First-principles data

Compound & Symmetry & Method & Enthalpy of formation [eV per atom] \\
\hline
Sc$_3$MgO & Cm, monoclinic & r²SCAN & -1.2 \\
Nb$_{14}$RuIr & Cmmm, orthorhombic & r²SCAN & -0.2 \\